1. high quartz (O2Si), +0.75% biaxial strain in the (10-10) plane: Tersoff (force field) strain energy 0.757 meV per atom, average in-plane normal stress (+ tensile, − compressive) 1.133 GPa
2. In3GaAsSb3 [Pmm2]: DFT (LDA) (remark: doubtful: it includes the strain energy of another functional's geometry) ΔHf -0.10 eV atom⁻¹
3. Ga3P2As [P3m1]: HSE06@PBE calculated bandgap 2.04 eV
4. KCuH3 [I4/mcm], -2.4% uniaxial strain along [110]: DFT-PBEsol (remark: doubtful: the cells may differ in a second way, such as a distortion that only some of them made, so their differences needn't come from the stated change) strain energy -0.334 meV per atom, uniaxial stress (tension positive) -0.053 GPa
5. Ag2Au [Fm-3m]: DFT-PBE (remark: doubtful) density of electronic states g(E) within roughly 0.2 eV on either side of the Fermi level 0.246 states/eV per atom
6. H3InSr [Pm-3m], on the lattice of LiSrH3: SCAN calculated bandgap 0.00 eV
7. Se2Si [Pa-3]: r2SCAN+D3(BJ) (remark: doubtful: it includes the strain energy of another functional's geometry) ΔHf -0.01 eV atom⁻¹ [lab value: Se2Si (phase not stated): formation enthalpy = -177.6 kJ/mol (single crystal, 298.15 K, fluorine combustion calorimetry)]
8. Ba2O6SnTi [Pmm2], +1% biaxial strain in the (010) plane: DFT-HSE06 calculated bandgap 3.56 eV
9. ordered ZnS0.5Se0.5 [Cm]: PET-OMAD-S (machine-learned potential) ΔHf -0.74 eV atom⁻¹
10. ilmenite-type AgBiO3, +3.6% uniaxial strain along [0001], other dimensions held: DFT-r2SCAN average nearest-neighbor distance 2.176 Å, smallest first-neighbour distance of oxygen 2.127 Å, maximum first-shell bond length around oxygen 2.371 Å
11. Al2Co2Cu [R3m]: PET-OMat-S (machine-learned potential) single-crystal elastic constant C44 62.97 GPa, Hill-averaged Poisson ratio 0.309, longitudinal sound velocity vl (polycrystalline) 5.761 km/s, vt (polycrystal) 3.028 km/s, Debye temperature ΘD from the average sound velocity 430.7 K
12. W2MoN3 [P-6m2]: SevenNet-l3i5 (machine-learned potential) lowest Γ-point phonon frequency excluding acoustic modes (imaginary reported as negative) 58.85 cm⁻¹